{"formula": "In3PAs2", "sg": "P3m1", "case": "(11-20) slab, 8.5-Å-thick slab", "xc": "DFT (PBE)", "ionization potential [eV]": 4.9}
{"formula": "zinc blende cadmium sulphide", "case": "(110) slab, 8.3-Å-thick slab", "xc": "WC", "ionization potential [eV]": 6.0, "expt.": "CdS (phase not stated): ionisation energy = 6.7 eV (single crystal, (110) face, 1x1 surface)"}
{"formula": "Sn2GeSi", "sg": "R3m", "case": "(11-20) surface, 8.6 Å film, hydrogen-capped", "xc": "DFT (PBEsol)", "ionization potential [eV]": 4.6}
{"formula": "zinc blende magnesium selenide", "case": "(110) slab, 6.3-Å-thick slab", "xc": "DFT (PBEsol)", "ionization potential [eV]": 6.0}
{"formula": "ZnCdMg2O4", "sg": "Amm2", "case": "(010) slab, 12.0-Å-thick slab", "xc": "DFT (r2SCAN)", "ionization potential [eV]": 5.6}
{"formula": "AlGa5N6", "sg": "P31m", "case": "(10-10) slab, 4.8-Å-thick slab", "xc": "DFT (PBEsol)", "ionization potential [eV]": 5.6}
{"formula": "ScGe2SbSe5", "sg": "P3m1", "case": "sheet, 1 layer", "xc": "optB88-vdW", "remark": "doubtful", "ionization potential [eV]": 6.4}
{"formula": "CuPt-ordered AlInP2", "case": "(11-20) slab, 10.1-Å-thick slab", "xc": "DFT (PBEsol)", "ionization potential [eV]": 5.5}
{"formula": "Pt2SnHfS8", "case": "two-dimensional crystal", "xc": "DFT (PBE)", "ionization potential [eV]": 6.3}
{"formula": "Cd6Te5Se", "sg": "P31m", "case": "(10-10) slab, 20.8-Å-thick slab", "xc": "DFT (PBEsol)", "ionization potential [eV]": 5.3}
{"formula": "MgZnCl4", "case": "Cu substituting for Zn in a sheet, 25% Cu", "xc": "DFT (PBE)", "ionization potential [eV]": 7.2}
{"formula": "wurtzite cadmium telluride", "sg": "P63mc", "case": "(11-20) slab, 11.7-Å-thick slab", "xc": "PBE+D3(BJ)", "ionization potential [eV]": 5.4, "expt.": "CdTe (F-43m): ionisation energy = 5.72 eV"}
{"formula": "CaF2 (calcium fluoride)", "sg": "Pmc21", "case": "(010) slab, 4.2-Å-thick slab", "xc": "HSE06@PBE", "ionization potential [eV]": 10.4, "expt.": "CaF2 (Fm-3m): ionisation energy = 11.96 eV (printed as work function, counted from valence band top)"}
{"formula": "wurtzite zinc sulphide", "sg": "P63mc", "case": "(11-20) slab, 5.8-Å-thick slab", "xc": "DFT (PBE)", "ionization potential [eV]": 6.3, "expt.": "ZnS (phase not stated): ionisation energy = 7.5 eV"}
{"formula": "BiSbTe3", "case": "neutral Te vacancy (V_Te) (next to 1 Bi and 2 Sb) in a sheet, 20-atom supercell", "xc": "PW91", "remark": "doubtful", "ionization potential [eV]": 4.7}
{"formula": "Si", "sg": "C2/m", "case": "(001) surface, 11.1 Å film, hydrogen-capped", "xc": "DFT (PBE)", "ionization potential [eV]": 5.0}
{"formula": "AuInTe2", "sg": "P3m1", "case": "(11-20) surface, 4.5 Å film", "xc": "DFT (PBEsol)", "ionization potential [eV]": 5.3}
{"formula": "beta-gallium(II) sulfide", "sg": "P63/mmc", "case": "two-dimensional crystal, 3-layer", "xc": "r²SCAN+D3(BJ)", "ionization potential [eV]": 6.1, "expt.": "GaS (P63/mmc): ionisation energy = 6.5 eV"}
{"formula": "ZnGeN2 (zinc germanium nitride)", "sg": "P3m1", "case": "(11-20) slab, 8.0-Å-thick slab", "xc": "DFT (PBEsol)", "ionization potential [eV]": 5.3}
{"formula": "PtSnSeS3", "case": "two-dimensional crystal", "xc": "WC", "remark": "doubtful", "ionization potential [eV]": 5.8}
{"formula": "AlGaO3", "sg": "R3c", "case": "(11-20) slab, 9.8-Å-thick slab", "xc": "HSE06@PBE", "ionization potential [eV]": 8.4}
{"formula": "Sn3S2O4", "case": "two-dimensional crystal", "xc": "DFT (PBEsol)", "ionization potential [eV]": 7.5}
{"formula": "LiNbO3-type magnesium metasilicate", "case": "(11-20) slab, 9.8-Å-thick slab", "xc": "DFT (PBEsol)", "ionization potential [eV]": 6.4}
{"formula": "W2S3Se", "sg": "Cm", "case": "two-dimensional crystal, number of layers: 1", "xc": "rev-vdW-DF2", "remark": "doubtful", "ionization potential [eV]": 5.5}